Simulation summary

1. AuHgS (space group C2/m), (001) surface, 12.9 Å film: HSE12 calculated Eg 0.00 eV